First-principles data

We ran HSE06 on Pca21-phase ZrO₂ doped with 6.25% Y and 3.12% Ce (cation-site basis) and containing 1.56% compensating O vacancies (O-site basis) (unstressed, disorder represented by a single Zr₂₉Y₂CeO₆₃ quasirandom cell) and found that its mean static dielectric constant at fixed strain is 25.8, its static k value along the long a-axis at fixed strain is 21.5, its κ along b (static, fixed strain) is 26.9 and its static dielectric constant along the polar c axis at fixed strain is 28.9.

We ran HSE06 on vanadium replacing zirconium in PZT 50/50 (R3m, No. 160) (remark: this method missed its lab check on levels) and found that its ZPL (e⁻ capture at q = +1) is 2.13 eV, its Franck–Condon shift for electron capture at charge +1 is 1.23 eV, its average vibrational quantum for electron capture by a centre of charge +1 is 85 meV, its classical activation energy for non-radiative electron capture by a centre of charge +1 is 0.17 eV, its E_em (radiative e⁻ capture, initial charge +1) is 0.91 eV and its luminescence band width at room temperature for capture of an electron by the defect with charge +1 is 0.79 eV.

We ran r2SCAN+rVV10 on HfO₂ in the centrosymmetric orthorhombic Pbcn structure with lanthanum and gadolinium substituting for 3.12% and 3.12% of the cations, respectively, and charge-balancing vacancies at 1.56% of the oxygen positions (unstressed, disorder represented by a single Hf₃₀LaGdO₆₃ quasirandom cell) (remark: not checked against measurements) and found that its energy relative to the polar o-phase (Pca2_1) is 77.6 meV per formula unit.

We ran ωB97M-V//ωB97X-D3(BJ) on anion dissociation (RuO₂⁻ → RuO⁻ + O, gas phase) (remark: not checked against measurements) and found that its 0 K dissociation energy is 6.17 eV.

We ran HSE06 (relaxed in HSE06) on (N₂)_i in amorphous In–Ga–Zn–O (In:Ga:Zn = 2:3:1) (E_F = E_CBM, with respect to N₂(g), site bordering a void, geometry at charge 0: N₂ molecule, both N atoms without metal bonds) (remark: a learned potential made the glass; not checked against measurements; without dispersion; one site in one model) and found that its ΔE_f (charge 0) is 1.50 eV.

We ran r2SCAN on a single Cl atom inserted into amorphous Ru₅₀Ta₅₀ (in one cell, at the highest saddle of the easiest endless path, with nearby atoms Ru 2.24, Ta 2.32, Ta 2.36, Ta 2.37, Ru 2.68, Ta 2.92 Å away, without zero-point energy) (remark: not checked against measurements; a site's energy may be too low, if the glass itself settled; an unconverged hop may be higher; for H in metallic glasses such barriers are mostly above the measured ones; a learned potential made the glass) and found that its activation energy for diffusion is 2.25 eV.

We ran HSE06-D3(BJ)//r2SCAN+rVV10 on the reaction [C4H10O2Si]H* + Ru(EtCp)2 → [C4H10O2Si]Ru(EtCp)* + EtCpH (Ru(EtCp)2 = bis(ethylcyclopentadienyl)ruthenium) at a full inhibitor layer of butyltrihydroxysilane (bound by Si(nBu)(OH)3 + H* → SiC4H11O2* + H2O; 2.8 per nm²), less one molecule per cell, on OH-terminated amorphous SiO₂ (4.1 OH nm⁻²) (slab cell with a surface area of 1.45 nm²) (remark: not checked against measurements; one patch of a glass that a learned potential made; the slab has a lower form) and found that its reaction energy from the separated reactants to the adsorbed products is 0.33 eV.

We ran ωB97X-D3(BJ) on gaseous Si(OH)2⁺ (doublet, cation of: dihydroxosilicon) and found that its Si–O distance (center to ligand) is 1.576 Å and its angle O-Si-O is 115 deg.

When lanthana (P3̄m1, No. 164) (A-type structure, in shear on (0001) along [-12-10], other stresses relaxed) is calculated with r2SCAN (remark: the indices depend on the axes' setting, which may be turned 180° about c from the usual one), the separation of the lanthanum–oxygen neighbours most extended by the load when sheared to 0% strain is 2.726 Å, the separation of the lanthanum–oxygen neighbours most extended by the load when sheared to 1.4% strain is 2.764 Å, the separation of the lanthanum–oxygen neighbours most extended by the load when sheared to 3.5% strain is 2.823 Å, the separation of the lanthanum–oxygen neighbours most extended by the load when sheared to 7% strain is 2.930 Å, the separation of the lanthanum–oxygen neighbours most extended by the load when sheared to 10.5% strain is 3.047 Å and the separation of the lanthanum–oxygen neighbours most extended by the load when sheared to 14% strain is 3.181 Å.

When an interstitial hydrogen atom in molybdenite (molybdenum disulphide) (P6₃/mmc, No. 194) (2H, expt. lattice, -1 charge state) is calculated with r2SCAN (remark: such values missed their lab check, which had only other elements), the average change in sulfur 2p binding energy from its perfect-crystal value for 2 atoms 3.6 Å from the defect center (initial-state approximation) is -0.36 eV, the initial-state S 2p core-level binding energy shift relative to the pristine crystal for an atom 3.7 Å from the defect center is -0.15 eV, the initial-state Mo 3d core-level binding energy shift relative to the pristine crystal for an atom 3.8 Å from the defect center is -0.16 eV, the average change in molybdenum 3d binding energy from its perfect-crystal value for 2 atoms 4.1 Å from the defect center (initial-state approximation) is -0.16 eV, the initial-state Mo 3d core-level binding energy shift relative to the pristine crystal for an atom 4.2 Å from the defect center is -0.96 eV and the initial-state S 2p core-level binding energy shift relative to the pristine crystal for an atom 4.4 Å from the defect center is -0.44 eV.

When Ru on Ta's site in Ta2C (P-3m1) is calculated with r2SCAN, the Ru magnetic moment is 0.0 Bohr magnetons, the relaxation volume is -3.4 Å^3 and the shortest Ru-C interatomic distance is 2.17 Å.

When gaseous HfH(NMe2) (name: (dimethylamido)hydridohafnium) is calculated with ωB97M-V//ωB97X-D3(BJ) (remark: the spin-orbit correction may lower a closed shell slightly too much), the ΔE_relax (cation, neutral geometry → cation geometry) is -0.23 eV and the ΔE_relax (anion, neutral geometry → anion geometry) is -0.06 eV.